PBE gives WTa$_3$C$_4$ [Pm$\bar{3}$m, no. 221] a bulk modulus of 338 GPa.
When TiAl (γ, P4/mmm) is measured, the bulk modulus is 111 GPa. PBE gives γ-TiAl [P4/mmm] a bulk modulus of 115 GPa.
PET-OMat-S (machine-learned potential) gives AgNi [R$\bar{3}$m, no. 166] a bulk modulus of 134 GPa.
PET-MAD-S 1.6 (machine-learned potential) predicts that AlYN$_2$ [R$\bar{3}$m, no. 166] has a bulk modulus of 187 GPa.